BaAl2Si2 (space group I4/mmm), (101)-oriented surface, 12.0 Å thin film | HSE06 | calculated band-gap energy 0.00 eV
CsRbPdS2 (space group Imm2) | HSE03 | calculated band-gap energy 2.01 eV
YIrPtSi2 (space group P4/nmm), (100)-oriented surface, 8.2 Å thin film | r2SCAN+D3(BJ)-ATM | calculated band-gap energy 0.00 eV
rock-salt PuSb, (001)-oriented surface, 15.3 Å thin film | LDA (VWN) | calculated band-gap energy 0.00 eV
CoCuSnBi (space group P3m1) | r2SCAN+rVV10 | calculated band-gap energy 0.00 eV
Nb4IrRhAl6 (space group P-3m1) | LDA | calculated band-gap energy 0.00 eV
SrZn2AlSi (space group I4mm), (100) surface, 10.6 Å film | HSE06 | calculated band-gap energy 0.00 eV
Li2O (space group P42/mnm), (001) surface, 12.2 Å film | HISS | calculated band-gap energy 5.15 eV; vs measured: bulk Li2O (Fm-3m): band gap 8.0 eV (single crystal)
Ta2TiNb3Pt2 (space group C2) | PBEsol | calculated band-gap energy 0.00 eV
TaIr2Cu (space group I4/mmm), (100) surface, 7.9 Å film | HSE06 | calculated band-gap energy 0.00 eV
Mg2Sc4SnSi3 (space group Amm2) | SCAN+rVV10 | calculated band-gap energy 0.00 eV
Pd2In (space group Pnma), (001)-oriented surface, 12.4 Å thin film | HSE12s | calculated band-gap energy 0.00 eV
BaCaLa (space group P4/nmm), (100)-oriented surface, 5.9 Å thin film | HSE06 | calculated band-gap energy 0.00 eV
Sc3Au2CuZn3 (space group P-62m), (10-10) surface, 12.2 Å film | r²SCAN | calculated band-gap energy 0.00 eV
Ni2Sn3 (space group P63/mmc), (0001) surface, 6.2 Å film | HSE06 | calculated band-gap energy 0.00 eV
Bi2SSe2 (space group R3m), ultrathin sheet, 1L | HSE06+D3 | calculated band-gap energy 1.60 eV
FeCu2Al4 (space group R-3m), (0001)-oriented surface, 6.6 Å thin film | PBEsol | calculated band-gap energy 0.00 eV
CsLi2Sb (space group Pmmn) | HSE06 | calculated band-gap energy 1.40 eV
AgZnVO4 (space group I-4) | HSE06 | calculated band-gap energy 3.99 eV
FePd4Pt4 (space group C2/m) | HISS | calculated band-gap energy 0.00 eV
HfNbCoSi2 (space group C2/m) | r2SCAN+rVV10 | calculated band-gap energy 0.00 eV
FrK2NbO4 (space group I-42m) | DD-RSH-CAM | calculated band-gap energy 7.32 eV
PdPt5AlIn (space group Immm) | PBEsol+DMFT | calculated band-gap energy 0.00 eV
NbTi2Te2Se4 (space group C2/m) | rVV10 | calculated band-gap energy 0.00 eV